Task: estimate the harmonic transition-state theory on rev-vdW-DF2 result for the decomposition of surface-bound Mo(CH₂CHCHCH₂)₃ to surface-bound Mo(CH₂CHCHCH₂)₂(CH₂CHCHCH) and H on Mo(110) with 11.4 coadsorbed O atoms per nm² (in-plane cell area 1.75 nm²) (remark: this method missed its lab check on clean surfaces' barriers; the layer has a lower arrangement that the search missed; a lower path may have been missed; any barrier to entering the layer is left out; may be too fast, as any rise to the separated fragments isn't counted).
Answer: log10 of the reaction probability per collision from the gas (300 °C, if the layer doesn't block it) 0.0